Compound  Space group  Case  Functional  DOS near EF (about ±0.2 eV) [states/eV per atom]
ZrPo  P6_3/mmc, hexagonal  +1.5% uniaxial strain along [1-100], other dimensions held  LDA  0.404